Computed values

When Ba1 Ca4 Ge3 [P4/mmm] is calculated with r2SCAN meta-GGA, the absorption of a small sphere in water (400 to 700 nm) is 12 μm²/μm³ and the absorption of a small sphere in water (700 to 1350 nm) is 3.8 μm²/μm³.
We ran r2SCAN shifted to the HSE06 gap on Rb3ScNp2O9 [P-3m1] and found that its onset of direct absorption at 1 per μm is 3.83 eV, its calculated onset above band gap is 0.47 eV, its onset of direct absorption at 10 per μm is 3.92 eV, its direct absorption at 589 nm is 0.00 per μm and its efficiency of an ideal solar cell 0.5 μm thick by direct absorption is 0.2 %.
We ran r2SCAN meta-GGA on RhIr2Te6 [C2/m] and found that its elastic constant (C46) is 3.2 GPa.
We ran r2SCAN meta-GGA on B6 Ca3 H2 O13 [P1̄] and found that its volume is 9 Å³ per atom.
We ran r2SCAN+U on Cr1 F8 In2 Pb1 [P1̄] and found that its volume is 15 Å³ per atom.
We ran r2SCAN+U on Mn6O5F7 [C2] and found that its shear modulus is 39.9 GPa, its Young's modulus is 108 GPa, its Poisson ratio is 0.35, its density is 4.39 g/cm³, its hydrostatic bulk modulus is 114 GPa and its universal anisotropy index is 6.4.
When ZnSbN [Cm] is calculated with r2SCAN+rVV10, the elastic constant (C46) is 0.7 GPa.
We ran r2SCAN+rVV10 on C₆H₉N₅O₄ [P1̄] and found that its electron mass (at 2° from a) is 2.1 m_e, its electron mass (at 4° from the normal to the ac plane) is 16 m_e and its electron mass (at 8° from the normal to the ab plane) is 47 m_e.